First-principles data

Hf1 O6 Sn1 Sr2 in No. 12, F replacing O (3-fold site), 4.17% F by WC (remark: doubtful) -> net spin magnetic moment per cell 0.108 μ_B, highest spin moment of any atom 0.036 μ_B
Al1 Ga1 In2 N4 in No. 82, neutral N vacancy, 32-atom cell, from the pure elements by DFT-PBE -> formation energy 2.39 eV